Simulation summary

Crystal & Space group & Case & Functional & Distance from the Pb atom to its nearest neighbour, O (charge 0) [Å] & Displacement of the Pb atom from the lattice site (charge 0) [Å] & Distance from the Pb atom to its nearest neighbour, O (charge -1) [Å] & Displacement of the Pb atom from the lattice site (charge -1) [Å] & Distance from the Pb atom to its nearest neighbour, O (charge -2) [Å] & Displacement of the Pb atom from the lattice site (charge -2) [Å] \\
\hline
O4SiZr & I41/amd & lead on the zirconium site (Pb_Zr) & HSE06 & 2.16 & 0.00 & 2.25 & 0.00 & 2.34 & 0.00 \\